First-principles data

When triclinic La2MgO12Sr2Ti3 (space group P1, no. 1) is calculated with DFT (r2SCAN), the V/N is 12.1 Å^3/atom.